DFT results

Formula & Symmetry & Functional & Volume [Å³ per atom] \\
\hline
copper zinc titanium selenide (Cu$_{2}$ZnTiSe$_{4}$) & I$\bar{4}$, #82 & r2SCAN & 22.0 \\